Computed values

## gas-phase reaction AlH2(iPr-amd) → AlH2 + iPr-amd, iPr-amd: N,N'-diisopropylacetamidinate
PBE0-D3(BJ) results
remark: not checked against measurements
ΔrH(298 K): 492.5 kJ/mol
reaction entropy at 298 K and 1 bar: 181 J/(mol K)